First-principles data

[DD-PBE0 on HSE06 geometries] α-aluminum oxide, zinc replacing aluminum adjacent to silicon replacing aluminum, charge -1, spin 1/2, about C1 symmetry, nucleus: O with 3 Al at 1.80 to 1.92 Å, 2.32 Å from the atom with the most spin (remark: this charge is never the stable one): isotropic ¹⁷O hyperfine coupling a = -96.2 MHz, axial ¹⁷O hyperfine coupling b (A∥ = a + 2b) = -11.4 MHz, quadrupole coupling eQVzz/h of ¹⁷O = 2.64 MHz, net spin on the atom (in its Voronoi cell) = 0.083 electrons
[DD-PBE0 on HSE06 geometries] monoclinic hafnia (P2_1/c), zirconium replacing hafnium adjacent to lutetium replacing hafnium, charge +1, spin 1, about C1 symmetry, nucleus: O with 3 Hf at 2.04 to 2.17 Å, 2.61 Å from the atom with the most spin: isotropic ¹⁷O hyperfine coupling a = -8.34 MHz, axial ¹⁷O hyperfine coupling b (A∥ = a + 2b) = -9.84 MHz, quadrupole coupling eQVzz/h of ¹⁷O = -2.04 MHz, net spin on the atom (in its Voronoi cell) = 0.116 electrons